Relaxed structures from a DFT study of the reaction N-SiH(NH2)2* + NH3 → N-Si(NH2)3* + H2 (co-reactant's ligand exchange; following N-H* + SiH2Cl2 → N-SiH2Cl* + HCl and then N-SiH2Cl* + NH3 → N-SiH2(NH2)* + HCl and then N-SiH2(NH2)* + NH3 → N-SiH(NH2)2* + H2; the grafted Si is bonded to one NH of the surface) on β-Si3N4(0001) with 6.0 NH2 and 6.0 NH per nm²

They can include metastable forms, forms that only their symmetry keeps from distorting, and reference structures, such as a clean host or a free molecule. Many lattices were held, and may come from another functional. Learned potentials proposed many of the starting structures, and made any amorphous part.

A slab (49 H, 71 N and 46 Si atoms), relaxed in r2SCAN+rVV10 with the first 60 atoms held:
166
Lattice="13.1581 0 0 -6.5791 11.3953 0 0 0 25" pbc="T T F"
H 10.907 0.976 6
H 6.859 1.361 6
H 1.971 1.461 6
H 4.328 4.775 6
H 0.28 5.159 6
H 8.55 5.26 6
H -2.251 8.573 6
H 6.859 8.958 6
H 1.971 9.058 6
H 4.546 1.866 6.36
H -0.657 2.727 6.36
H 9.268 3.005 6.359
H -2.033 5.664 6.36
H 5.922 6.525 6.36
H 2.69 6.803 6.359
H 4.546 9.463 6.36
H -0.657 10.323 6.36
H -3.89 10.602 6.359
N 8.772 0 7.197
Si 10.487 0.212 7.197
Si 7.731 1.378 7.197
Si 1.52 2.207 7.197
N -0.203 2.392 7.197
N 4.609 2.426 7.197
N 8.752 2.779 7.197
N 2.193 3.798 7.197
Si 3.908 4.011 7.197
Si 1.152 5.177 7.197
Si 8.099 6.006 7.197
N -1.97 6.225 7.197
N 6.376 6.19 7.197
N 2.173 6.577 7.197
N -4.386 7.597 7.197
Si -2.672 7.809 7.197
Si 7.731 8.975 7.197
Si 1.52 9.804 7.197
N -0.203 9.989 7.197
N 4.609 10.023 7.197
N -4.406 10.375 7.197
N 4.386 0 8.649
N 10.985 1.02 8.649
N 1.97 1.372 8.649
N 6.782 1.406 8.649
Si 5.059 1.591 8.649
Si -1.152 2.42 8.649
Si 9.251 3.586 8.649
N -2.193 3.798 8.649
N 4.406 4.818 8.649
N 0.203 5.205 8.649
N 8.549 5.171 8.649
Si -1.52 5.39 8.649
Si 5.427 6.218 8.649
Si 2.672 7.384 8.649
N 4.386 7.597 8.649
N -2.173 8.617 8.649
N 1.97 8.969 8.649
N 6.782 9.003 8.649
Si 5.059 9.188 8.649
Si -1.152 10.017 8.649
Si -3.908 11.183 8.649
Si 10.492 0.201 10.102
Si 7.739 1.389 10.102
Si 1.505 2.208 10.102
N -0.22 2.393 10.095
N 4.618 2.414 10.095
N 8.761 2.792 10.095
N 2.192 3.799 10.133
Si 3.914 3.997 10.101
Si 1.158 5.189 10.102
Si 8.086 6.005 10.103
N -1.963 6.212 10.095
N 6.361 6.19 10.095
N 2.182 6.589 10.093
N -4.386 7.597 10.134
Si -2.665 7.798 10.102
Si 7.739 8.987 10.101
Si 1.505 9.802 10.104
N -0.219 9.987 10.093
N 4.618 10.01 10.094
N -4.4 10.39 10.094
N 2.193 11.392 10.13
N 4.386 0.003 11.641
N 10.991 1.001 11.556
N 1.95 1.376 11.556
N 6.799 1.42 11.554
Si 5.082 1.588 11.555
Si -1.164 2.408 11.556
Si 9.243 3.598 11.56
N 10.963 3.798 11.647
N 4.411 4.801 11.555
N 0.214 5.222 11.556
N 8.528 5.174 11.559
Si -1.508 5.384 11.556
Si 5.416 6.206 11.554
Si 2.669 7.399 11.551
N 4.387 7.597 11.646
N -2.169 8.601 11.557
N 1.943 8.966 11.563
N 6.795 9.018 11.556
Si 5.075 9.184 11.552
Si -1.165 10.009 11.553
Si -3.91 11.201 11.554
N -0.156 2.428 12.936
N 4.57 2.454 12.935
N 8.75 2.723 12.942
N -2.025 6.249 12.936
N 6.421 6.226 12.937
N 2.196 6.506 12.935
N -0.166 10.029 12.934
N 4.555 10.048 12.93
N -4.398 10.322 12.936
Si 10.473 0.232 13.022
Si 7.719 1.361 13.028
Si 1.538 2.208 13.019
Si 3.901 4.019 13.015
Si 1.145 5.154 13.016
Si 8.115 6.007 13.022
Si -2.683 7.825 13.018
Si 7.727 8.963 13.014
Si 1.526 9.815 13.024
N 2.196 3.796 13.183
N 8.769 7.599 13.191
N 2.192 11.391 13.172
H 4.18 1.82 13.632
H 9.501 2.671 13.633
H -0.496 3.104 13.621
H -2.447 5.615 13.617
H 2.985 6.401 13.578
H 6.07 6.89 13.627
H 4.172 9.41 13.622
H -3.639 10.275 13.617
H -0.5 10.725 13.604
H 1.816 7.911 14.243
N 10.918 1.121 14.431
N 6.731 1.266 14.426
N 2.097 1.376 14.427
N 4.337 4.931 14.42
N 0.144 5.102 14.422
N 8.673 5.175 14.428
N -2.229 8.724 14.426
N 1.968 8.907 14.427
N 6.718 8.946 14.433
H 11.901 1.348 14.509
H -0.529 5.85 14.532
H -1.243 8.935 14.52
H 6.137 9.774 14.517
H 1.784 0.423 14.556
H 8.378 4.216 14.558
H 5.32 5.121 14.564
H 6.092 2.011 14.656
H 7.145 0.807 15.231
H 10.596 0.645 15.27
H 2.016 1.912 15.281
H 3.888 4.625 15.273
H 0.648 4.936 15.283
H 8.61 5.704 15.288
H -2.612 8.353 15.286
H 7.262 8.808 15.278
H 4.527 9.306 15.931
Si 2.176 9.269 16.073
N 3.784 9.82 16.389
N 1.189 10.564 16.655
H 1.842 7.999 16.786
H 0.232 10.366 16.915
H 1.596 11.211 17.315
H 4.049 9.99 17.351

A slab (49 H, 71 N and 46 Si atoms), relaxed in r2SCAN+rVV10 with the first 60 atoms held:
166
Lattice="13.1581 0 0 -6.5791 11.3953 0 0 0 25" pbc="T T F"
H 10.907 0.976 6
H 6.859 1.361 6
H 1.971 1.461 6
H 4.328 4.775 6
H 0.28 5.159 6
H 8.55 5.26 6
H -2.251 8.573 6
H 6.859 8.958 6
H 1.971 9.058 6
H 4.546 1.866 6.36
H -0.657 2.727 6.36
H 9.268 3.005 6.359
H -2.033 5.664 6.36
H 5.922 6.525 6.36
H 2.69 6.803 6.359
H 4.546 9.463 6.36
H -0.657 10.323 6.36
H -3.89 10.602 6.359
N 8.772 0 7.197
Si 10.487 0.212 7.197
Si 7.731 1.378 7.197
Si 1.52 2.207 7.197
N -0.203 2.392 7.197
N 4.609 2.426 7.197
N 8.752 2.779 7.197
N 2.193 3.798 7.197
Si 3.908 4.011 7.197
Si 1.152 5.177 7.197
Si 8.099 6.006 7.197
N -1.97 6.225 7.197
N 6.376 6.19 7.197
N 2.173 6.577 7.197
N -4.386 7.597 7.197
Si -2.672 7.809 7.197
Si 7.731 8.975 7.197
Si 1.52 9.804 7.197
N -0.203 9.989 7.197
N 4.609 10.023 7.197
N -4.406 10.375 7.197
N 4.386 0 8.649
N 10.985 1.02 8.649
N 1.97 1.372 8.649
N 6.782 1.406 8.649
Si 5.059 1.591 8.649
Si -1.152 2.42 8.649
Si 9.251 3.586 8.649
N -2.193 3.798 8.649
N 4.406 4.818 8.649
N 0.203 5.205 8.649
N 8.549 5.171 8.649
Si -1.52 5.39 8.649
Si 5.427 6.218 8.649
Si 2.672 7.384 8.649
N 4.386 7.597 8.649
N -2.173 8.617 8.649
N 1.97 8.969 8.649
N 6.782 9.003 8.649
Si 5.059 9.188 8.649
Si -1.152 10.017 8.649
Si -3.908 11.183 8.649
Si 10.493 0.2 10.104
Si 7.739 1.386 10.102
Si 1.504 2.207 10.103
N -0.221 2.391 10.097
N 4.618 2.414 10.095
N 8.76 2.79 10.093
N 2.193 3.798 10.132
Si 3.914 3.997 10.101
Si 1.16 5.189 10.101
Si 8.086 6.009 10.1
N -1.962 6.211 10.095
N 6.361 6.19 10.094
N 2.182 6.59 10.094
N -4.385 7.598 10.13
Si -2.664 7.798 10.102
Si 7.739 8.987 10.101
Si 1.505 9.802 10.107
N -0.219 9.989 10.092
N 4.619 10.01 10.096
N -4.4 10.39 10.094
N 2.194 11.392 10.13
Si 9.244 3.604 11.548
Si -1.166 10.011 11.55
N 4.383 0.005 11.639
N 10.99 0.998 11.562
N 1.946 1.375 11.557
N 6.798 1.418 11.554
Si 5.08 1.588 11.556
Si -1.165 2.404 11.56
N 4.413 4.799 11.556
N 0.216 5.219 11.556
N 8.535 5.179 11.553
Si -1.504 5.384 11.555
Si 5.417 6.205 11.554
Si 2.669 7.402 11.554
N 4.388 7.596 11.647
N -2.167 8.601 11.555
N 1.943 8.969 11.566
N 6.798 9.012 11.556
Si 5.078 9.183 11.554
Si -3.912 11.201 11.554
N 10.964 3.797 11.651
N -0.159 2.43 12.945
N 4.574 2.452 12.939
N 8.737 2.73 12.927
N -2.018 6.249 12.935
N 6.424 6.221 12.935
N 2.197 6.505 12.934
N -0.167 10.039 12.927
N 4.571 10.053 12.932
N -4.398 10.32 12.935
Si 10.471 0.221 13.031
Si 7.717 1.358 13.026
Si 1.538 2.205 13.022
Si 3.902 4.018 13.018
Si 1.15 5.154 13.014
Si 8.118 6.009 13.015
Si -2.677 7.825 13.018
Si 7.729 8.96 13.017
Si 1.523 9.809 13.035
N 2.197 3.793 13.182
N -4.381 7.596 13.186
N 2.191 11.393 13.178
H 4.178 1.818 13.634
H 9.448 2.788 13.648
H -0.469 3.152 13.599
H -2.429 5.616 13.621
H 2.982 6.409 13.584
H 6.084 6.897 13.619
H -3.643 10.283 13.621
H -0.514 10.712 13.611
H 4.252 9.427 13.668
H 1.807 7.913 14.267
N 6.756 1.289 14.445
N 2.1 1.371 14.426
N 4.336 4.934 14.419
N 0.145 5.095 14.42
N 8.664 5.17 14.43
N -2.219 8.719 14.425
N 1.935 8.911 14.439
N 6.732 8.904 14.432
N 10.963 0.98 14.496
H 11.844 1.474 14.524
H -0.513 5.855 14.54
H -1.229 8.9 14.536
H 1.774 0.423 14.561
H 8.27 4.253 14.594
H 5.315 5.141 14.557
H 6.107 9.688 14.575
H 6.108 2.03 14.663
H 10.269 1.378 15.113
H 7.207 0.878 15.257
H 2.028 1.908 15.281
H 3.892 4.636 15.278
H 0.653 4.919 15.277
H 8.62 5.733 15.271
H -2.628 8.373 15.284
H 7.256 8.706 15.277
H 4.26 10.715 15.921
Si 2.356 9.295 16.053
N 3.922 9.887 16.41
H 0.294 10.397 16.448
H 4.659 9.202 16.5
N 1.284 10.54 16.596
H 2.266 7.999 16.787
H 1.443 10.902 17.526

A slab (49 H, 71 N and 46 Si atoms), relaxed in r2SCAN+rVV10 with the first 60 atoms held:
166
Lattice="13.1581 0 0 -6.5791 11.3953 0 0 0 27.5" pbc="T T F"
H 10.907 0.976 6
H 6.859 1.361 6
H 1.971 1.461 6
H 4.328 4.775 6
H 0.28 5.159 6
H 8.55 5.26 6
H -2.251 8.573 6
H 6.859 8.958 6
H 1.971 9.058 6
H 4.546 1.866 6.36
H -0.657 2.727 6.36
H 9.268 3.005 6.359
H -2.033 5.664 6.36
H 5.922 6.525 6.36
H 2.69 6.803 6.359
H 4.546 9.463 6.36
H -0.657 10.323 6.36
H -3.89 10.602 6.359
N 8.772 0 7.197
Si 10.487 0.212 7.197
Si 7.731 1.378 7.197
Si 1.52 2.207 7.197
N -0.203 2.392 7.197
N 4.609 2.426 7.197
N 8.752 2.779 7.197
N 2.193 3.798 7.197
Si 3.908 4.011 7.197
Si 1.152 5.177 7.197
Si 8.099 6.006 7.197
N -1.97 6.225 7.197
N 6.376 6.19 7.197
N 2.173 6.577 7.197
N -4.386 7.597 7.197
Si -2.672 7.809 7.197
Si 7.731 8.975 7.197
Si 1.52 9.804 7.197
N -0.203 9.989 7.197
N 4.609 10.023 7.197
N -4.406 10.375 7.197
N 4.386 0 8.649
N 10.985 1.02 8.649
N 1.97 1.372 8.649
N 6.782 1.406 8.649
Si 5.059 1.591 8.649
Si -1.152 2.42 8.649
Si 9.251 3.586 8.649
N -2.193 3.798 8.649
N 4.406 4.818 8.649
N 0.203 5.205 8.649
N 8.549 5.171 8.649
Si -1.52 5.39 8.649
Si 5.427 6.218 8.649
Si 2.672 7.384 8.649
N 4.386 7.597 8.649
N -2.173 8.617 8.649
N 1.97 8.969 8.649
N 6.782 9.003 8.649
Si 5.059 9.188 8.649
Si -1.152 10.017 8.649
Si -3.908 11.183 8.649
Si 10.493 0.2 10.104
Si 7.739 1.386 10.101
Si 1.504 2.207 10.102
N -0.221 2.391 10.097
N 4.618 2.413 10.095
N 8.761 2.79 10.093
N 2.192 3.798 10.132
Si 3.914 3.997 10.101
Si 1.16 5.189 10.101
Si 8.085 6.009 10.099
N -1.962 6.211 10.094
N 6.361 6.19 10.094
N 2.182 6.59 10.094
N -4.385 7.598 10.13
Si -2.664 7.798 10.101
Si 7.739 8.988 10.101
Si 1.505 9.802 10.106
N -0.219 9.989 10.092
N 4.619 10.01 10.096
N -4.4 10.39 10.094
N 2.194 11.392 10.13
Si 9.244 3.604 11.548
N 4.384 0.005 11.64
N 10.99 0.998 11.562
N 1.947 1.374 11.557
N 6.798 1.419 11.554
Si 5.081 1.589 11.556
Si -1.165 2.404 11.56
N 4.413 4.799 11.555
N 0.216 5.219 11.555
N 8.534 5.179 11.553
Si -1.505 5.384 11.554
Si 5.416 6.205 11.554
Si 2.669 7.402 11.554
N 4.388 7.597 11.647
N -2.166 8.601 11.554
N 1.942 8.969 11.565
N 6.798 9.013 11.556
Si 5.078 9.183 11.554
Si -1.166 10.011 11.55
Si -3.911 11.2 11.554
N 10.964 3.797 11.651
N -0.159 2.43 12.945
N 4.574 2.453 12.94
N 8.736 2.731 12.927
N -2.018 6.25 12.935
N 6.424 6.221 12.935
N 2.196 6.505 12.934
N -0.166 10.038 12.928
N 4.571 10.053 12.932
N -4.398 10.32 12.935
Si 10.471 0.221 13.03
Si 7.717 1.358 13.026
Si 1.538 2.205 13.021
Si 3.902 4.019 13.017
Si 1.149 5.154 13.013
Si 8.118 6.009 13.015
Si -2.677 7.825 13.017
Si 7.729 8.961 13.017
Si 1.523 9.809 13.034
N 2.197 3.793 13.179
N -4.382 7.597 13.184
N 2.191 11.393 13.176
H 4.178 1.819 13.634
H 9.447 2.789 13.648
H -0.469 3.151 13.599
H -2.43 5.616 13.621
H 2.981 6.408 13.583
H 6.084 6.898 13.619
H -3.643 10.282 13.621
H -0.513 10.713 13.61
H 4.25 9.427 13.668
H 1.81 7.913 14.265
N 6.757 1.288 14.445
N 2.1 1.371 14.426
N 4.334 4.936 14.417
N 0.143 5.093 14.419
N 8.664 5.171 14.43
N -2.22 8.72 14.425
N 1.937 8.911 14.438
N 6.732 8.904 14.432
N 10.964 0.98 14.496
H 11.846 1.472 14.521
H -0.515 5.852 14.538
H -1.23 8.903 14.534
H 1.776 0.423 14.558
H 8.27 4.253 14.592
H 5.314 5.144 14.554
H 6.105 9.687 14.572
H 6.109 2.028 14.666
H 10.271 1.383 15.11
H 7.207 0.873 15.256
H 2.024 1.907 15.282
H 3.893 4.638 15.277
H 0.653 4.919 15.276
H 8.617 5.733 15.271
H -2.626 8.37 15.284
H 7.257 8.711 15.277
H 4.26 10.719 15.919
Si 2.357 9.296 16.052
N 3.922 9.891 16.408
H 0.293 10.392 16.447
H 4.66 9.208 16.506
N 1.283 10.539 16.594
H 2.27 8 16.787
H 1.441 10.902 17.525

A slab (52 H, 72 N and 46 Si atoms), relaxed in r2SCAN+rVV10 with the first 60 atoms held:
170
Lattice="13.1581 0 0 -6.5791 11.3953 0 0 0 27.5" pbc="T T F"
H 10.907 0.976 6
H 6.859 1.361 6
H 1.971 1.461 6
H 4.328 4.775 6
H 0.28 5.159 6
H 8.55 5.26 6
H -2.251 8.573 6
H 6.859 8.958 6
H 1.971 9.058 6
H 4.546 1.866 6.36
H -0.657 2.727 6.36
H 9.268 3.005 6.359
H -2.033 5.664 6.36
H 5.922 6.525 6.36
H 2.69 6.803 6.359
H 4.546 9.463 6.36
H -0.657 10.323 6.36
H -3.89 10.602 6.359
N 8.772 0 7.197
Si 10.487 0.212 7.197
Si 7.731 1.378 7.197
Si 1.52 2.207 7.197
N -0.203 2.392 7.197
N 4.609 2.426 7.197
N 8.752 2.779 7.197
N 2.193 3.798 7.197
Si 3.908 4.011 7.197
Si 1.152 5.177 7.197
Si 8.099 6.006 7.197
N -1.97 6.225 7.197
N 6.376 6.19 7.197
N 2.173 6.577 7.197
N -4.386 7.597 7.197
Si -2.672 7.809 7.197
Si 7.731 8.975 7.197
Si 1.52 9.804 7.197
N -0.203 9.989 7.197
N 4.609 10.023 7.197
N -4.406 10.375 7.197
N 4.386 0 8.649
N 10.985 1.02 8.649
N 1.97 1.372 8.649
N 6.782 1.406 8.649
Si 5.059 1.591 8.649
Si -1.152 2.42 8.649
Si 9.251 3.586 8.649
N -2.193 3.798 8.649
N 4.406 4.818 8.649
N 0.203 5.205 8.649
N 8.549 5.171 8.649
Si -1.52 5.39 8.649
Si 5.427 6.218 8.649
Si 2.672 7.384 8.649
N 4.386 7.597 8.649
N -2.173 8.617 8.649
N 1.97 8.969 8.649
N 6.782 9.003 8.649
Si 5.059 9.188 8.649
Si -1.152 10.017 8.649
Si -3.908 11.183 8.649
Si 10.489 0.199 10.097
Si 7.735 1.383 10.105
Si 1.505 2.208 10.102
N -0.219 2.391 10.095
N 4.615 2.411 10.095
N 8.762 2.787 10.094
N 2.193 3.798 10.131
Si 3.914 3.996 10.101
Si 1.162 5.191 10.101
Si 8.086 6.012 10.099
N -1.961 6.214 10.093
N 6.361 6.19 10.094
N 2.183 6.593 10.094
N -4.387 7.601 10.129
Si -2.666 7.799 10.099
Si 7.736 8.99 10.103
Si 1.504 9.799 10.113
N -0.221 9.987 10.096
N 4.618 10.009 10.097
N -4.402 10.391 10.095
N 2.192 11.39 10.126
N 10.985 1.003 11.549
Si 9.252 3.608 11.54
Si -1.499 5.386 11.549
N 4.378 0.002 11.644
N 1.944 1.374 11.557
N 6.796 1.414 11.557
Si 5.081 1.585 11.556
Si -1.166 2.405 11.554
N -2.187 3.802 11.64
N 4.415 4.795 11.555
N 0.22 5.226 11.557
N 8.543 5.186 11.551
Si 5.413 6.205 11.552
Si 2.667 7.405 11.556
N 4.388 7.599 11.646
N -2.171 8.6 11.554
N 1.935 8.969 11.578
N 6.796 9.018 11.56
Si 5.075 9.186 11.56
Si -1.168 10.011 11.553
Si -3.916 11.198 11.556
N -0.161 2.428 12.939
N 4.561 2.443 12.94
N 8.737 2.741 12.908
N -2.021 6.246 12.931
N 6.417 6.212 12.934
N 2.217 6.498 12.934
N -0.175 10.037 12.937
N 4.561 10.053 12.944
N -4.403 10.317 12.94
Si 10.449 0.219 13.002
Si 7.715 1.38 13.044
Si 1.534 2.208 13.018
Si 3.901 4.015 13.016
Si 1.153 5.161 13.016
Si 8.109 6.007 13.011
Si -2.685 7.819 13.01
Si 7.722 8.957 13.026
Si 1.516 9.806 13.061
N 8.755 0.009 13.155
N 2.194 3.793 13.181
N 8.773 7.592 13.186
H 4.126 1.811 13.614
H -0.485 3.12 13.617
H -2.388 5.605 13.632
H 3.013 6.37 13.565
H 6.084 6.899 13.613
H 4.15 9.425 13.635
H -3.648 10.283 13.625
H -0.56 10.651 13.649
H 9.158 3.096 13.756
H 2.165 7.971 14.269
N 2.092 1.372 14.426
N 4.33 4.931 14.416
N 0.147 5.11 14.426
N -2.208 8.701 14.423
N 6.722 8.869 14.425
N 11.007 0.94 14.492
H 12.012 1.103 14.456
N 6.871 1.451 14.521
N 8.613 5.162 14.451
H -0.469 5.906 14.54
H -1.204 8.812 14.508
N 2.005 8.957 14.456
H 1.782 0.419 14.559
H 6.023 1.991 14.596
H 5.303 5.16 14.558
H 6.011 9.569 14.581
H 10.589 1.845 14.689
H 8.037 4.372 14.722
H 6.924 0.648 15.156
H 8.702 5.789 15.241
H 2.027 1.908 15.282
H 3.88 4.649 15.275
H 0.687 4.973 15.273
H -2.607 8.338 15.28
H 7.173 8.591 15.285
H 3.628 11.377 15.834
H -0.185 9.812 15.897
Si 2.152 9.322 16.163
N 0.621 10.339 16.218
H 3.594 8.76 16.274
N 3.048 11.008 16.634
H 8.981 0.361 16.878
H 0.375 10.65 17.157
N 1.661 8.256 17.443
H 3.684 10.838 17.408
H 2.255 7.501 17.747
H 0.714 8.176 17.783

A slab (52 H, 72 N and 46 Si atoms), relaxed in r2SCAN+rVV10 with the first 60 atoms held:
170
Lattice="13.1581 0 0 -6.5791 11.3953 0 0 0 27.5" pbc="T T F"
H 10.907 0.976 6
H 6.859 1.361 6
H 1.971 1.461 6
H 4.328 4.775 6
H 0.28 5.159 6
H 8.55 5.26 6
H -2.251 8.573 6
H 6.859 8.958 6
H 1.971 9.058 6
H 4.546 1.866 6.36
H -0.657 2.727 6.36
H 9.268 3.005 6.359
H -2.033 5.664 6.36
H 5.922 6.525 6.36
H 2.69 6.803 6.359
H 4.546 9.463 6.36
H -0.657 10.323 6.36
H -3.89 10.602 6.359
N 8.772 0 7.197
Si 10.487 0.212 7.197
Si 7.731 1.378 7.197
Si 1.52 2.207 7.197
N -0.203 2.392 7.197
N 4.609 2.426 7.197
N 8.752 2.779 7.197
N 2.193 3.798 7.197
Si 3.908 4.011 7.197
Si 1.152 5.177 7.197
Si 8.099 6.006 7.197
N -1.97 6.225 7.197
N 6.376 6.19 7.197
N 2.173 6.577 7.197
N -4.386 7.597 7.197
Si -2.672 7.809 7.197
Si 7.731 8.975 7.197
Si 1.52 9.804 7.197
N -0.203 9.989 7.197
N 4.609 10.023 7.197
N -4.406 10.375 7.197
N 4.386 0 8.649
N 10.985 1.02 8.649
N 1.97 1.372 8.649
N 6.782 1.406 8.649
Si 5.059 1.591 8.649
Si -1.152 2.42 8.649
Si 9.251 3.586 8.649
N -2.193 3.798 8.649
N 4.406 4.818 8.649
N 0.203 5.205 8.649
N 8.549 5.171 8.649
Si -1.52 5.39 8.649
Si 5.427 6.218 8.649
Si 2.672 7.384 8.649
N 4.386 7.597 8.649
N -2.173 8.617 8.649
N 1.97 8.969 8.649
N 6.782 9.003 8.649
Si 5.059 9.188 8.649
Si -1.152 10.017 8.649
Si -3.908 11.183 8.649
Si 10.493 0.2 10.103
Si 7.738 1.386 10.102
Si 1.504 2.207 10.102
N -0.221 2.392 10.096
N 4.617 2.413 10.095
N 8.76 2.79 10.092
N 2.192 3.798 10.131
Si 3.914 3.997 10.101
Si 1.16 5.19 10.1
Si 8.086 6.01 10.099
N -1.962 6.212 10.094
N 6.361 6.19 10.093
N 2.182 6.59 10.094
N -4.385 7.599 10.129
Si -2.664 7.799 10.101
Si 7.738 8.988 10.102
Si 1.505 9.801 10.106
N -0.22 9.989 10.093
N 4.618 10.009 10.095
N -4.399 10.39 10.094
N 2.194 11.392 10.131
Si 9.244 3.605 11.547
N 4.383 0.003 11.644
N 10.989 0.999 11.559
N 1.947 1.374 11.557
N 6.798 1.419 11.555
Si 5.081 1.588 11.557
Si -1.166 2.404 11.558
N 10.963 3.798 11.65
N 4.411 4.8 11.555
N 0.215 5.221 11.555
N 8.535 5.18 11.552
Si -1.506 5.385 11.554
Si 5.416 6.205 11.554
Si 2.67 7.402 11.554
N 4.389 7.597 11.646
N -2.167 8.601 11.555
N 1.943 8.968 11.565
N 6.798 9.014 11.557
Si 5.078 9.184 11.556
Si -1.165 10.01 11.553
Si -3.913 11.199 11.556
N -0.159 2.43 12.942
N 4.574 2.454 12.94
N 8.733 2.736 12.926
N -2.021 6.249 12.935
N 6.419 6.216 12.937
N 2.199 6.504 12.934
N -0.163 10.037 12.931
N 4.57 10.052 12.934
N -4.405 10.323 12.939
Si 10.471 0.22 13.027
Si 7.717 1.363 13.03
Si 1.537 2.205 13.021
Si 3.901 4.019 13.016
Si 1.149 5.154 13.011
Si 8.114 6.01 13.013
Si -2.683 7.825 13.016
Si 7.722 8.963 13.025
Si 1.53 9.811 13.034
N 8.77 0.003 13.175
N 2.196 3.793 13.179
N -4.385 7.597 13.182
H 4.178 1.82 13.635
H -0.473 3.146 13.601
H -2.434 5.615 13.62
H 2.987 6.397 13.579
H 6.088 6.909 13.612
H -3.653 10.288 13.628
H -0.507 10.722 13.605
H 9.427 2.819 13.661
H 4.241 9.426 13.667
H 1.877 7.919 14.247
N 6.763 1.299 14.448
N 2.094 1.375 14.431
N 4.326 4.933 14.422
N 0.143 5.096 14.419
N 8.654 5.173 14.435
N -2.215 8.718 14.423
N 1.975 8.919 14.429
N 6.733 8.872 14.433
N 10.976 0.966 14.498
H 11.876 1.428 14.506
H -0.513 5.859 14.534
H -1.222 8.898 14.512
H 1.766 0.427 14.568
H 8.242 4.264 14.601
H 5.301 5.166 14.558
H 6.05 9.585 14.646
H 6.095 2.02 14.67
H 10.297 1.444 15.072
H 7.144 0.805 15.25
H 2.011 1.915 15.283
H 3.898 4.609 15.279
H 0.66 4.931 15.274
H 8.591 5.744 15.269
H -2.607 8.366 15.287
H 7.202 8.555 15.27
H 4.126 10.722 15.818
Si 2.232 9.29 16.078
N 3.804 9.912 16.348
H 0.033 10.185 16.254
N 0.981 10.404 16.534
H 5.295 7.433 16.635
H 5.536 6.837 17.017
H 2.868 7.178 16.984
N 2.168 7.898 17.091
H 1.271 7.492 17.31
H 4.13 9.955 17.303
H 0.978 10.749 17.485
